DFT results

| Formula | Symmetry | Case | Theory | Remark | Result |
|---|---|---|---|---|---|
| ordered Cd<sub>0.75</sub>Zn<sub>0.25</sub>Se<sub>0.625</sub>Te<sub>0.375</sub> | P3m1 | +1.5% [0001]/[1-100] shear strain | Stillinger-Weber (force field) | - | energy relative to the unstrained structure 0.455 meV atom⁻¹; shear stress σ<sub>s</sub> 0.343 GPa |
| CdPb<sub>4</sub>S<sub>3</sub>Se<sub>2</sub> | I4/mmm | +2.4% uniaxial deformation along [001] | r²SCAN | - | energy relative to the unstrained structure 3.630 meV atom⁻¹; applied uniaxial stress (σ > 0 for tension) 1.690 GPa |
| U3Si | I4/mcm | +2.4% biaxial strain in the (100) plane | HISS | - | energy relative to the unstrained structure 23.09 meV atom⁻¹; mean in-plane stress (negative in compression) 7.615 GPa |
| In<sub>2</sub>NiLu | Cmcm | +2.4% biaxial strain parallel to (001), zero out-of-plane strain | PET-MAD-S 1.6 (machine-learned potential) | - | energy relative to the unstrained structure 11.79 meV atom⁻¹; mean in-plane stress (negative in compression) 3.826 GPa |
| caesium lead bromide | Cmcm | +2% strain along [100], no Poisson relaxation | PET-OMat-S (machine-learned potential) | - | energy relative to the unstrained structure 1.365 meV atom⁻¹; applied uniaxial stress (σ > 0 for tension) 0.508 GPa |
| In<sub>5</sub>LiS<sub>4</sub>Se<sub>4</sub> | P-42m | +1% uniaxial deformation along [110] | GGA-PBEsol | - | energy relative to the unstrained structure 0.371 meV atom⁻¹; applied uniaxial stress (σ > 0 for tension) 0.578 GPa |
| In<sub>2</sub>CaSiO<sub>6</sub> | Cc | biaxially strained by -2.4% in the (001) plane | GGA-PBEsol | - | energy relative to the unstrained structure 7.819 meV atom⁻¹; mean in-plane stress (negative in compression) -3.964 GPa |
| In<sub>3</sub>Pt<sub>2</sub> | P-3m1 | -1% uniaxial deformation along [11-20] | GGA-PBEsol | doubtful | energy relative to the unstrained structure 0.644 meV atom⁻¹ |
| Al<sub>3</sub>PtTi<sub>2</sub> | P6<sub>3</sub>/mmc | biaxially strained by +3% in the (0001) plane | MACE-MPA-0 (machine-learned potential) | - | energy relative to the unstrained structure 16.48 meV atom⁻¹; mean in-plane stress (negative in compression) 5.465 GPa |
| Sr<sub>4</sub>Te<sub>3</sub> | R-3m | -0.8% uniaxial deformation along [1-100] | GGA-PBEsol | - | energy relative to the unstrained structure 0.282 meV atom⁻¹; applied uniaxial stress (σ > 0 for tension) -0.285 GPa |
| Sn<sub>4</sub>CSi<sub>3</sub> | Amm2 | biaxially strained by -0.5% in the (001) plane | PET-MAD-S 1.6 (machine-learned potential) | - | energy relative to the unstrained structure 0.369 meV atom⁻¹; mean in-plane stress (negative in compression) -0.490 GPa |
| NiCo<sub>2</sub>Fe<sub>5</sub> | R3m | +3.6% biaxial strain parallel to (0001), zero out-of-plane strain | MEAM (force field) | - | energy relative to the unstrained structure 38.89 meV atom⁻¹; mean in-plane stress (negative in compression) 13.70 GPa |
| HgSn<sub>2</sub>Pb<sub>2</sub>S<sub>5</sub> | Cm | biaxially strained by +1.5% in the (001) plane | PET-OMat-S (machine-learned potential) | - | energy relative to the unstrained structure 1.632 meV atom⁻¹; mean in-plane stress (negative in compression) 0.646 GPa |
| ordered Ba<sub>2.5</sub>Sr<sub>0.5</sub>Ti<sub>2</sub>O<sub>7</sub> | Amm2 | +0.5% uniaxial deformation along [001] | GGA-PBEsol | - | energy relative to the unstrained structure 0.155 meV atom⁻¹; applied uniaxial stress (σ > 0 for tension) 0.822 GPa |
| Sr2HfTiO6 | I4/m | +3% shear strain between [001] and [110] | r²SCAN | - | energy relative to the unstrained structure 2.981 meV atom⁻¹; shear stress σ<sub>s</sub> 2.796 GPa |
| tritantalum pentanitride | Cmcm | +2.25% [001]/[010] shear strain | PET-OMat-S+D3(BJ) (machine-learned potential) | - | energy relative to the unstrained structure 2.344 meV atom⁻¹; shear stress σ<sub>s</sub> 2.686 GPa |
| iridium(IV) oxide | P4<sub>2</sub>/mnm | +4.5% [110]/[001] shear strain | PET-OMat-S (machine-learned potential) | - | energy relative to the unstrained structure 7.068 meV atom⁻¹; shear stress σ<sub>s</sub> 4.684 GPa |
| ordered In<sub>0.2</sub>Ga<sub>0.8</sub>P<sub>0.8</sub>Sb<sub>0.2</sub> | Imm2 | biaxially strained by +2% in the (001) plane | PET-MAD-S 1.6+D3(BJ) (machine-learned potential) | - | energy relative to the unstrained structure 5.762 meV atom⁻¹; mean in-plane stress (negative in compression) 2.007 GPa |
| CoZrSi | Pnma | biaxially strained by +2.4% in the (010) plane | SevenNet-0 (machine-learned potential) | - | energy relative to the unstrained structure 8.748 meV atom⁻¹; mean in-plane stress (negative in compression) 3.801 GPa |
| ordered GeSe<sub>0.5</sub>Te<sub>0.5</sub> | Cm | biaxially strained by -1.5% in the (001) plane | DFT-LDA | - | energy relative to the unstrained structure 3.045 meV atom⁻¹; mean in-plane stress (negative in compression) -1.327 GPa |
| Al<sub>4</sub>Pd<sub>5</sub>Mg | P4/mmm | biaxially strained by -2% in the (100) plane | OFR2 | doubtful | energy relative to the unstrained structure 5.052 meV atom⁻¹ |
| CoIr<sub>2</sub>Mo | Cmcm | biaxially strained by +1.5% in the (001) plane | PET-OMAD-S (machine-learned potential) | - | energy relative to the unstrained structure 10.84 meV atom⁻¹; mean in-plane stress (negative in compression) 8.475 GPa |
| Tl2SnCl6 | Fm-3m | +0.75% biaxial strain in the (001) plane | PET-OMat-S (machine-learned potential) | - | energy relative to the unstrained structure 0.151 meV atom⁻¹; mean in-plane stress (negative in compression) 0.107 GPa |
| LaF3 | P63/mmc | +1% uniaxial strain along [0001] | MACE-MPA-0 (machine-learned potential) | - | energy relative to the unstrained structure 0.909 meV atom⁻¹; applied uniaxial stress (σ > 0 for tension) 2.045 GPa |
| RuCo2Ni | Cm | +2.25% shear strain between [100] and [010] | PET-OMat-S (machine-learned potential) | - | energy relative to the unstrained structure 1.505 meV atom⁻¹; shear stress σ<sub>s</sub> 1.807 GPa |
| Ga<sub>2</sub>Ca<sub>3</sub>O<sub>6</sub> | I4/mmm | +2% strain along [100], no Poisson relaxation | SCAN | - | energy relative to the unstrained structure 2.483 meV atom⁻¹; applied uniaxial stress (σ > 0 for tension) 3.910 GPa |
| SrCaAg2AsP | P-3m1 | +1.5% biaxial strain in the (0001) plane | r²SCAN | - | energy relative to the unstrained structure 5.354 meV atom⁻¹; mean in-plane stress (negative in compression) 2.487 GPa |
| Ni<sub>3</sub>CoMgO<sub>8</sub> | R-3m | biaxially strained by -3% in the (11-20) plane | PET-OMAD-S (machine-learned potential) | - | energy relative to the unstrained structure 11.85 meV atom⁻¹; mean in-plane stress (negative in compression) -6.756 GPa |
| CoAg<sub>4</sub> | Ibam | +1.5% uniaxial deformation along [100] | PET-OMat-S (machine-learned potential) | - | energy relative to the unstrained structure 0.532 meV atom⁻¹; applied uniaxial stress (σ > 0 for tension) 0.680 GPa |
| GaFeU | P-62m | +1.6% uniaxial deformation along [0001] | MACE-MPA-0 (machine-learned potential) | - | energy relative to the unstrained structure 1.497 meV atom⁻¹; applied uniaxial stress (σ > 0 for tension) 1.848 GPa |
| wadsleyite (Mg2SiO4) | Imma | +1.2% biaxial strain in the (001) plane | PET-OMAD-S (machine-learned potential) | - | energy relative to the unstrained structure 2.892 meV atom⁻¹; mean in-plane stress (negative in compression) 3.865 GPa |
| SiO2 | P6322 | -1% uniaxial strain along [1-100] | Vashishta (force field) | - | energy relative to the unstrained structure 0.257 meV atom⁻¹; applied uniaxial stress (σ > 0 for tension) -0.524 GPa |